Relaxed structures from a DFT study of interstitial H near the interface of nitrided SiO2 on 4H-SiC(11-20)

They can include metastable forms and reference structures, such as a clean host or a free molecule. Learned potentials proposed many of the starting structures, and made any amorphous part.

A periodic cell (C68H5N12O60Si107, net moment 1 μB), relaxed in r2SCAN:
252
Lattice="10.6618 0 0 0 10.0772 0 0.2082 1.0451 27.3764" pbc="T T T"
Si 2.639 0.18 0.594
C 2.728 2.14 0.55
Si 0.953 2.891 0.629
Si 8.02 0.408 0.729
Si 9.956 5.396 0.678
Si 6.201 7.825 0.706
C 6.307 9.698 0.698
Si 6.273 2.863 0.771
N 0.881 4.653 0.847
Si 4.592 5.296 0.767
Si 0.94 7.851 0.771
N 1.01 9.614 0.847
N 7.859 2.159 0.901
N 6.217 4.616 0.887
N 4.626 7.048 0.9
N 10.014 7.147 0.896
C 0.046 2.137 2.126
C 8.938 4.677 2.117
C 7.208 7.181 2.146
C 3.622 9.669 2.123
Si 0.079 0.248 2.167
Si 5.379 0.273 2.194
C 5.352 2.156 2.233
Si 3.587 2.755 2.189
Si 8.917 2.787 2.168
C 3.587 4.652 2.208
Si 1.824 5.283 2.197
Si 7.169 5.294 2.189
C 1.878 7.163 2.219
Si 3.649 7.763 2.203
Si 8.983 7.809 2.178
C 8.966 9.709 2.157
Si 2.723 0.229 3.705
Si 8.073 0.258 3.732
C 2.698 2.128 3.711
C 8.069 2.161 3.742
Si 0.923 2.762 3.716
C 0.939 4.654 3.742
C 6.289 4.671 3.749
Si 4.498 5.285 3.75
Si 9.825 5.292 3.721
C 9.834 7.193 3.746
Si 6.301 7.809 3.727
C 0.942 9.697 3.738
C 6.29 9.701 3.723
Si 6.276 2.777 3.75
C 4.52 7.186 3.76
Si 0.96 7.804 3.753
Si 0.064 0.25 5.281
Si 5.397 0.249 5.266
C 0.056 2.143 5.271
C 5.387 2.145 5.273
Si 3.605 2.762 5.254
Si 8.945 2.771 5.281
C 3.608 4.652 5.275
C 8.942 4.661 5.267
Si 1.83 5.283 5.28
Si 7.167 5.293 5.281
C 1.843 7.181 5.287
C 7.178 7.187 5.269
Si 3.622 7.808 5.285
Si 8.952 7.809 5.282
C 3.616 9.696 5.26
C 8.948 9.698 5.275
C 2.724 2.146 6.791
C 8.057 2.146 6.819
Si 0.949 2.766 6.813
Si 6.28 2.77 6.804
C 0.942 4.654 6.819
C 6.277 4.661 6.817
Si 4.497 5.294 6.808
Si 9.833 5.289 6.81
C 4.505 7.188 6.822
C 9.837 7.183 6.819
Si 0.951 7.807 6.822
Si 6.282 7.81 6.806
C 0.949 9.696 6.827
C 6.28 9.694 6.806
Si 2.725 10.331 6.81
Si 8.057 10.328 6.815
C 5.395 2.137 8.327
Si 3.622 2.783 8.327
C 3.6 4.675 8.335
Si 7.173 5.296 8.349
C 7.17 7.187 8.342
Si 5.39 10.325 8.342
C 10.724 2.14 8.36
Si 8.951 2.765 8.356
C 8.944 4.654 8.351
Si 1.827 5.29 8.353
C 1.834 7.184 8.359
Si 3.612 7.813 8.36
Si 8.946 7.805 8.354
C 3.607 9.7 8.361
C 8.944 9.693 8.358
Si 10.721 10.324 8.373
C 2.686 2.124 9.85
Si 6.293 2.781 9.849
C 8.068 2.14 9.893
Si 0.925 2.758 9.917
C 0.935 4.645 9.9
C 6.289 4.673 9.885
Si 4.508 5.301 9.867
Si 9.817 5.276 9.9
C 4.506 7.206 9.899
C 9.83 7.172 9.892
Si 0.947 7.797 9.897
Si 6.284 7.811 9.881
C 0.94 9.687 9.931
C 6.274 9.696 9.882
Si 2.716 10.318 9.916
Si 8.056 10.325 9.898
Si 3.894 2.975 10.93
C 5.45 2.13 11.395
C 8.914 4.635 11.448
C 3.611 4.725 11.43
Si 1.812 5.263 11.439
Si 7.144 5.289 11.434
C 1.832 7.173 11.427
C 7.165 7.184 11.418
Si 8.953 7.796 11.429
C 8.929 9.69 11.448
Si 5.387 10.318 11.416
C 10.706 2.123 11.473
Si 8.91 2.742 11.465
Si 3.616 7.803 11.457
C 3.587 9.723 11.487
Si 10.709 10.301 11.492
H 2.99 2.539 12.509
C 7.983 2.118 13.038
Si 6.221 2.767 12.975
C 0.909 4.608 12.992
C 6.246 4.653 13.014
Si 4.463 5.275 13.014
Si 9.82 5.27 12.966
C 4.536 7.159 13.023
C 9.865 7.154 12.966
Si 0.971 7.768 12.99
Si 6.299 7.788 12.977
C 6.272 9.682 12.959
Si 8.046 10.289 13.014
Si 0.796 2.706 13.101
C 0.912 9.646 13.107
Si 2.664 10.291 13.079
C 2.494 2.051 13.369
N 5.172 2.127 14.226
N 3.472 4.597 14.333
N 1.999 7.081 14.253
N 7.295 7.127 14.281
N 10.469 1.982 14.381
Si 1.859 5.35 14.425
Si 8.909 7.799 14.442
N 8.969 9.558 14.361
Si 5.326 10.443 14.378
Si 7.211 5.371 14.469
Si 3.581 7.785 14.499
C 3.646 9.639 14.523
Si 8.902 2.754 14.561
Si 3.628 2.86 14.602
C 8.963 4.656 14.553
Si 10.548 10.307 14.589
H 3.143 9.992 15.434
O 6.337 10.173 15.601
O 0.889 5.129 15.74
H 8.271 2.292 15.816
O 6.42 4.92 15.809
O 9.619 7.094 15.754
Si 9.95 5.482 15.923
O 4.178 7.268 15.919
O 0.416 9.876 16.095
O 3.245 2.519 16.157
O 4.158 4.729 17.21
Si 6.361 10.044 17.183
Si 5.751 5.067 17.255
O 9.509 5.042 17.418
Si 4.638 7.586 17.434
Si 3.354 3.371 17.545
O 5.11 9.12 17.603
O 7.75 9.385 17.616
Si 0.523 9.973 17.725
O 6.323 1.423 17.831
O 5.87 6.589 17.775
O 0.393 1.454 18.111
O 1.886 3.611 18.142
O 6.44 4.015 18.262
O 1.948 9.432 18.27
O 3.429 7.33 18.474
O 10.068 9.153 18.582
O 4.223 2.611 18.69
Si 5.842 2.609 18.788
Si 0.918 2.662 19.03
Si 9.848 5.017 18.997
Si 8.517 9.297 19.029
O 0.414 6.036 19.315
Si 2.744 8.507 19.343
O 10.285 3.528 19.456
O 7.876 8.033 19.803
O 8.597 5.497 19.915
O 8.285 10.598 19.976
O 3.941 9.318 20.062
O 1.777 2.132 20.286
O 6.379 2.384 20.275
O 1.78 7.904 20.497
Si 0.651 6.785 20.738
Si 8.422 6.872 20.775
Si 7.231 1.215 21
O 9.894 7.405 21.23
Si 4.56 9.787 21.475
O 6.143 10.166 21.451
O 3.741 1.046 21.84
Si 2.339 1.827 21.754
O 1.034 5.71 21.894
O 7.459 6.633 22.04
O 8.077 1.944 22.176
O 1.174 0.96 22.481
O 4.31 8.59 22.532
O 2.632 3.168 22.619
O 9.693 4.113 22.656
O 7.014 4.22 22.951
Si 8.339 3.281 23.065
Si 0.188 5.16 23.167
Si 6.843 5.799 23.3
O 5.307 6.311 23.561
Si 4.947 7.891 23.839
O 10.181 6.374 23.968
O 6.4 8.545 24.049
Si 1.024 10.844 24.078
Si 2.318 3.396 24.191
O 1.216 4.559 24.25
O 10.136 10.724 24.444
O 1.914 9.589 24.53
O 8.599 2.807 24.6
O 7.694 5.993 24.674
O 1.649 2.066 24.821
O 8.892 8.271 25.043
O 7.563 10.538 25.018
O 3.613 3.746 25.075
Si 9.102 6.672 25.113
O 4.017 8.231 25.133
Si 8.902 1.342 25.205
Si 7.436 8.947 25.194
Si 2.86 9.177 25.773
Si 4.051 4 26.607
O 9.544 6.135 26.575
O 6.909 8.406 26.616
O 3.401 10.499 26.611
O 9.182 1.312 26.789
O 5.604 3.483 26.818
H 0.414 3.626 26.773
O 4.119 5.629 26.832
O 1.899 8.372 26.798
H 5.979 11.092 27.183

A periodic cell (C68H5N12O60Si107, net moment 1 μB), relaxed in r2SCAN:
252
Lattice="10.6618 0 0 0 10.0772 0 0.2082 1.0451 27.3764" pbc="T T T"
Si 2.637 0.178 0.595
C 2.727 2.138 0.557
Si 0.952 2.889 0.632
Si 8.018 0.406 0.727
Si 9.955 5.393 0.679
Si 6.2 7.822 0.707
C 6.305 9.696 0.697
Si 6.271 2.861 0.776
N 0.88 4.651 0.849
Si 4.59 5.293 0.77
Si 0.937 7.849 0.77
N 1.007 9.613 0.847
N 7.856 2.158 0.904
N 6.215 4.613 0.889
N 4.625 7.045 0.9
N 10.011 7.144 0.895
C 0.044 2.136 2.129
C 8.937 4.676 2.119
C 7.207 7.179 2.148
C 3.621 9.667 2.123
Si 0.077 0.247 2.168
Si 5.378 0.271 2.195
C 5.351 2.155 2.239
Si 3.586 2.753 2.197
Si 8.915 2.785 2.171
C 3.586 4.65 2.213
Si 1.823 5.281 2.199
Si 7.167 5.292 2.191
C 1.877 7.162 2.217
Si 3.648 7.761 2.203
Si 8.982 7.807 2.177
C 8.965 9.708 2.156
Si 2.722 0.228 3.706
Si 8.072 0.257 3.732
C 2.697 2.127 3.722
C 8.067 2.16 3.746
Si 0.922 2.761 3.719
C 0.939 4.654 3.744
Si 9.825 5.292 3.722
C 9.833 7.193 3.745
Si 6.301 7.808 3.727
C 0.941 9.696 3.737
C 6.289 9.7 3.724
Si 6.274 2.776 3.758
C 6.289 4.67 3.751
Si 4.498 5.283 3.755
C 4.52 7.184 3.759
Si 0.96 7.803 3.751
Si 0.063 0.25 5.279
Si 5.397 0.249 5.267
C 0.054 2.144 5.273
C 5.385 2.144 5.284
Si 3.603 2.762 5.271
Si 8.942 2.772 5.285
C 3.609 4.651 5.283
C 8.944 4.661 5.268
Si 1.831 5.282 5.282
Si 7.168 5.293 5.281
C 1.845 7.18 5.285
C 7.179 7.187 5.269
Si 3.623 7.806 5.284
Si 8.953 7.81 5.281
C 3.617 9.696 5.259
C 8.948 9.699 5.274
C 2.72 2.145 6.818
C 8.052 2.148 6.826
Si 0.945 2.768 6.815
Si 6.274 2.771 6.82
C 0.948 4.656 6.822
C 6.279 4.66 6.814
Si 4.501 5.286 6.82
Si 9.837 5.29 6.812
C 4.508 7.183 6.819
C 9.84 7.185 6.817
Si 0.954 7.807 6.818
Si 6.284 7.808 6.807
C 0.95 9.696 6.823
C 6.281 9.697 6.808
Si 2.725 10.329 6.808
Si 8.058 10.33 6.815
C 8.948 4.658 8.35
Si 7.173 5.285 8.344
C 7.175 7.182 8.34
Si 5.39 10.33 8.342
C 5.383 2.144 8.352
C 10.719 2.145 8.359
Si 3.61 2.775 8.362
Si 8.941 2.77 8.365
C 3.617 4.661 8.358
Si 1.842 5.288 8.359
C 1.844 7.184 8.351
Si 3.617 7.812 8.35
Si 8.951 7.807 8.351
C 3.612 9.701 8.35
C 8.948 9.696 8.355
Si 10.724 10.328 8.367
C 2.714 2.144 9.91
C 8.051 2.143 9.909
Si 0.937 2.767 9.905
Si 6.275 2.769 9.882
C 6.289 4.645 9.87
C 0.946 4.655 9.897
Si 4.523 5.298 9.905
Si 9.833 5.285 9.891
C 4.509 7.194 9.889
C 9.847 7.182 9.884
Si 0.96 7.806 9.886
Si 6.292 7.812 9.876
C 0.952 9.695 9.919
C 6.283 9.7 9.875
Si 2.724 10.331 9.895
Si 8.064 10.329 9.895
C 10.711 2.14 11.446
C 5.386 2.159 11.425
C 3.58 4.63 11.424
C 8.938 4.655 11.429
Si 1.812 5.284 11.439
Si 7.154 5.301 11.407
C 1.852 7.188 11.418
C 7.196 7.201 11.404
Si 3.628 7.839 11.418
Si 8.977 7.815 11.419
C 3.611 9.719 11.443
C 8.951 9.705 11.437
Si 5.405 10.338 11.405
Si 3.591 2.745 11.463
Si 8.925 2.763 11.458
Si 10.725 10.32 11.473
Si 4.793 5.477 12.549
C 6.309 9.719 12.945
C 8.027 2.137 13.04
Si 0.886 2.726 13.022
Si 6.252 2.764 12.992
C 0.907 4.641 12.999
C 6.347 4.633 13.011
Si 9.824 5.295 12.956
C 4.569 7.236 12.98
C 9.883 7.182 12.964
Si 0.992 7.791 12.978
Si 6.343 7.842 12.952
Si 2.707 10.321 13.004
Si 8.085 10.319 13.002
C 2.665 2.123 13.059
C 0.95 9.678 13.082
H 3.207 4.446 13.407
N 10.571 2.014 14.338
N 5.223 2.124 14.273
N 2.001 7.095 14.253
N 7.308 7.156 14.264
N 9.007 9.595 14.347
N 3.298 4.492 14.43
Si 8.919 7.836 14.435
Si 5.357 10.438 14.376
Si 8.983 2.778 14.543
Si 1.774 5.382 14.495
Si 7.233 5.393 14.462
Si 3.591 7.786 14.47
C 3.659 9.657 14.477
Si 3.616 2.763 14.554
C 8.979 4.684 14.552
Si 10.598 10.335 14.569
H 3.148 10.008 15.384
O 6.351 10.092 15.591
H 8.399 2.281 15.809
O 6.435 4.945 15.793
O 0.832 5.198 15.813
O 9.586 7.138 15.768
O 4.187 7.255 15.884
Si 9.892 5.527 15.95
O 3.195 2.359 16.091
O 0.438 9.89 16.084
O 4.138 4.602 17.097
Si 5.714 5.008 17.216
Si 6.366 9.98 17.174
O 9.424 5.077 17.432
Si 4.605 7.548 17.416
Si 3.331 3.25 17.462
O 5.108 9.07 17.603
O 7.751 9.318 17.609
Si 0.513 9.959 17.719
O 6.343 1.367 17.805
O 5.788 6.511 17.794
O 0.338 1.427 18.131
O 1.877 3.537 18.073
O 6.404 3.958 18.223
O 1.944 9.45 18.281
O 3.364 7.31 18.422
O 4.205 2.511 18.618
O 10.067 9.114 18.565
Si 5.822 2.546 18.747
Si 0.899 2.647 19.01
Si 9.813 5.018 19
Si 8.517 9.26 19.022
O 0.383 6.037 19.305
Si 2.727 8.487 19.329
O 10.278 3.53 19.424
O 7.871 8.005 19.808
O 8.58 5.47 19.954
O 8.276 10.568 19.96
O 3.954 9.248 20.051
O 6.346 2.337 20.242
O 1.761 2.152 20.279
O 1.765 7.89 20.488
Si 0.634 6.774 20.732
Si 8.411 6.857 20.796
Si 7.216 1.187 20.978
O 9.884 7.396 21.241
O 6.136 10.135 21.444
Si 4.554 9.753 21.46
Si 2.334 1.818 21.737
O 3.726 1.016 21.787
O 1.02 5.691 21.879
O 8.056 1.934 22.148
O 7.449 6.632 22.062
O 1.17 0.956 22.474
O 4.299 8.577 22.54
O 2.656 3.143 22.618
O 9.686 4.088 22.64
O 7.005 4.21 22.946
Si 8.326 3.263 23.047
Si 0.178 5.136 23.153
Si 6.831 5.784 23.312
O 5.295 6.297 23.572
Si 4.939 7.878 23.846
O 10.167 6.343 23.963
O 6.393 8.53 24.054
Si 1.024 10.836 24.071
Si 2.324 3.382 24.185
O 1.216 4.539 24.229
O 10.137 10.713 24.442
O 1.917 9.583 24.522
O 8.589 2.787 24.58
O 7.682 5.971 24.687
O 1.65 2.055 24.816
O 8.888 8.25 25.034
O 7.565 10.52 25.012
O 3.609 3.741 25.08
Si 9.096 6.65 25.113
O 4.013 8.222 25.14
Si 8.899 1.33 25.198
Si 7.435 8.931 25.192
Si 2.856 9.174 25.772
Si 4.048 3.997 26.612
O 9.545 6.125 26.577
O 6.915 8.399 26.62
O 3.397 10.496 26.611
O 9.176 1.314 26.783
O 5.601 3.479 26.823
H 0.415 3.624 26.774
O 4.117 5.626 26.836
O 1.891 8.371 26.795
H 5.976 11.089 27.182

A periodic cell (C68H5N12O60Si107, charge -1), relaxed in r2SCAN:
252
Lattice="10.6618 0 0 0 10.0772 0 0.2082 1.0451 27.3764" pbc="T T T"
Si 2.642 0.181 0.602
C 2.73 2.141 0.551
Si 0.954 2.891 0.635
Si 8.021 0.408 0.736
Si 9.959 5.396 0.685
Si 6.202 7.825 0.712
C 6.309 9.697 0.698
Si 6.275 2.862 0.774
N 0.883 4.654 0.845
Si 4.594 5.295 0.77
Si 0.942 7.851 0.777
N 1.012 9.614 0.847
N 7.862 2.16 0.898
N 6.22 4.616 0.884
N 4.627 7.049 0.897
N 10.015 7.147 0.894
C 0.048 2.137 2.126
C 8.94 4.676 2.116
C 7.211 7.18 2.145
C 3.624 9.669 2.124
Si 0.082 0.248 2.174
Si 5.382 0.273 2.199
C 5.355 2.156 2.23
Si 3.59 2.755 2.197
Si 8.919 2.786 2.173
C 3.589 4.652 2.205
Si 1.826 5.282 2.203
Si 7.17 5.293 2.193
C 1.881 7.163 2.219
Si 3.652 7.763 2.208
Si 8.986 7.808 2.183
C 8.969 9.709 2.158
Si 2.725 0.232 3.714
Si 8.075 0.258 3.738
C 2.701 2.129 3.712
C 8.072 2.161 3.741
Si 0.927 2.762 3.724
C 0.941 4.655 3.742
C 6.291 4.67 3.746
Si 9.828 5.292 3.727
C 9.836 7.193 3.746
Si 6.303 7.808 3.732
C 0.945 9.696 3.738
C 6.292 9.7 3.722
Si 6.277 2.777 3.754
Si 4.5 5.283 3.753
C 4.522 7.186 3.759
Si 0.963 7.804 3.759
Si 0.067 0.251 5.288
Si 5.398 0.25 5.272
C 0.06 2.144 5.271
C 5.389 2.145 5.268
Si 3.606 2.761 5.271
Si 8.95 2.771 5.287
C 3.611 4.652 5.269
C 8.943 4.66 5.264
Si 1.834 5.281 5.288
Si 7.168 5.291 5.285
C 1.846 7.181 5.288
C 7.181 7.184 5.266
Si 3.625 7.811 5.291
Si 8.954 7.809 5.287
C 3.618 9.698 5.261
C 8.951 9.697 5.275
Si 2.729 0.265 6.822
C 8.06 2.146 6.814
C 2.734 2.152 6.805
Si 0.961 2.764 6.824
Si 6.282 2.766 6.806
C 0.94 4.654 6.815
C 6.277 4.661 6.815
Si 4.493 5.299 6.808
Si 9.836 5.285 6.814
C 4.509 7.191 6.818
C 9.838 7.182 6.819
Si 0.953 7.81 6.829
Si 6.284 7.809 6.807
C 0.951 9.698 6.828
C 6.283 9.688 6.802
Si 8.057 10.329 6.819
C 5.409 2.12 8.305
C 3.586 4.696 8.307
C 8.947 4.653 8.347
C 7.171 7.188 8.338
Si 5.39 10.323 8.342
C 10.72 2.14 8.36
Si 3.653 2.809 8.389
Si 8.946 2.763 8.363
Si 1.828 5.292 8.351
Si 7.178 5.298 8.353
C 1.831 7.186 8.36
Si 3.617 7.805 8.371
Si 8.943 7.805 8.356
C 3.607 9.694 8.363
C 8.943 9.693 8.358
Si 10.719 10.326 8.378
C 2.663 2.105 9.861
C 8.052 2.144 9.891
Si 0.928 2.751 9.92
Si 6.238 2.8 9.853
C 0.934 4.643 9.9
C 6.315 4.688 9.881
Si 4.504 5.228 9.87
Si 9.816 5.271 9.9
C 4.506 7.183 9.898
C 9.825 7.168 9.892
Si 0.942 7.795 9.899
Si 6.272 7.802 9.881
C 0.933 9.68 9.932
C 6.272 9.689 9.882
Si 2.71 10.32 9.92
Si 8.046 10.333 9.898
Si 3.952 3.021 10.824
C 5.452 2.111 11.414
C 8.913 4.633 11.45
Si 1.815 5.26 11.443
Si 7.144 5.289 11.429
C 1.827 7.172 11.427
C 7.163 7.184 11.422
Si 3.618 7.791 11.447
Si 8.947 7.795 11.427
C 8.925 9.688 11.448
Si 5.383 10.319 11.418
C 10.696 2.123 11.474
Si 8.899 2.739 11.458
C 3.593 4.735 11.456
C 3.585 9.712 11.487
Si 10.704 10.301 11.488
H 2.995 2.519 12.488
C 7.98 2.116 13.041
Si 6.213 2.759 12.97
C 0.903 4.604 12.995
C 6.24 4.649 13.013
Si 4.451 5.271 13.011
Si 9.819 5.265 12.962
C 4.535 7.156 13.028
C 9.862 7.15 12.966
Si 0.97 7.765 12.985
Si 6.296 7.785 12.977
C 6.27 9.675 12.964
Si 8.041 10.287 13.011
Si 0.799 2.703 13.092
C 0.91 9.643 13.106
Si 2.663 10.293 13.069
C 2.498 2.051 13.352
N 5.172 2.127 14.243
N 3.471 4.594 14.35
N 1.994 7.08 14.255
N 7.293 7.122 14.286
N 10.471 1.979 14.382
Si 1.858 5.345 14.42
Si 8.906 7.795 14.437
N 8.966 9.555 14.363
Si 5.32 10.443 14.371
Si 7.207 5.366 14.46
Si 3.577 7.785 14.491
C 3.641 9.638 14.521
Si 8.903 2.749 14.552
Si 3.62 2.855 14.587
C 8.959 4.653 14.553
Si 10.546 10.306 14.579
H 3.136 9.996 15.428
O 6.326 10.165 15.604
O 0.888 5.13 15.743
H 8.278 2.292 15.815
O 6.423 4.92 15.812
O 9.614 7.093 15.756
Si 9.947 5.481 15.913
O 4.169 7.274 15.925
O 0.41 9.877 16.098
O 3.23 2.513 16.152
O 4.154 4.726 17.216
Si 5.747 5.065 17.249
Si 6.357 10.039 17.18
O 9.51 5.043 17.417
Si 4.634 7.584 17.432
Si 3.349 3.365 17.53
O 5.112 9.115 17.622
O 7.748 9.382 17.617
Si 0.519 9.973 17.719
O 6.328 1.415 17.841
O 5.862 6.584 17.782
O 0.389 1.451 18.123
O 1.887 3.611 18.146
O 6.433 4.013 18.264
O 1.943 9.433 18.274
O 3.429 7.331 18.483
O 10.067 9.155 18.588
O 4.217 2.602 18.68
Si 5.835 2.606 18.782
Si 0.919 2.664 19.03
Si 9.85 5.019 18.99
Si 8.515 9.299 19.026
O 0.415 6.039 19.317
Si 2.74 8.51 19.342
O 10.289 3.533 19.462
O 7.877 8.037 19.809
O 8.601 5.499 19.916
O 8.28 10.6 19.977
O 3.931 9.328 20.068
O 1.776 2.137 20.292
O 6.367 2.385 20.275
O 1.78 7.907 20.502
Si 0.651 6.786 20.738
Si 8.424 6.873 20.774
Si 7.225 1.22 20.994
O 9.895 7.406 21.234
Si 4.557 9.791 21.477
O 6.139 10.17 21.454
Si 2.338 1.832 21.758
O 3.74 1.049 21.851
O 1.034 5.712 21.896
O 7.46 6.633 22.04
O 8.073 1.95 22.171
O 1.173 0.964 22.485
O 4.311 8.591 22.533
O 2.631 3.171 22.625
O 9.692 4.115 22.658
O 7.013 4.223 22.953
Si 8.337 3.282 23.065
Si 0.187 5.163 23.168
Si 6.844 5.802 23.302
O 5.308 6.314 23.56
Si 4.947 7.894 23.842
O 10.179 6.377 23.968
O 6.401 8.546 24.049
Si 1.025 10.846 24.083
Si 2.319 3.4 24.198
O 1.215 4.562 24.251
O 10.136 10.727 24.444
O 1.916 9.593 24.532
O 8.599 2.807 24.598
O 7.695 5.996 24.674
O 1.646 2.07 24.823
O 8.891 8.274 25.04
O 7.563 10.539 25.01
O 3.614 3.749 25.078
Si 9.104 6.675 25.119
O 4.016 8.234 25.132
Si 8.901 1.343 25.208
Si 7.436 8.949 25.196
Si 2.86 9.181 25.779
Si 4.053 4.001 26.614
O 9.548 6.137 26.575
O 6.908 8.41 26.615
O 3.403 10.503 26.61
O 9.18 1.31 26.789
O 5.607 3.484 26.815
H 0.419 3.628 26.775
O 4.123 5.631 26.829
O 1.897 8.374 26.797
H 5.98 11.092 27.185
